Computed values

[r²SCAN] Ga3AlN2P2 in Cm, neutral Ga vacancy (next to 2 N), 32-atom cell: net spin moment of the cell = 0.995 μB, largest spin moment on one atom = 0.229 μB